{"formula": "crystalline Ti₃WC₄–amorphous Al₂O₃ interface, with 4.5 O/nm² at the interface", "xc": "r²SCAN with HSE06 band edges", "remark": "a learned potential made the glass; doubtful", "Schottky barrier height for holes [eV]": 4.276}